Within DFT-PBEsol, AsBr2ClSr3 (space group P4/mmm) (remark: doubtful: two programs disagree under PBEsol) is found to have a frequency of the lowest Γ-point optical mode (negative values denote imaginary frequencies) of -65.38 cm⁻¹.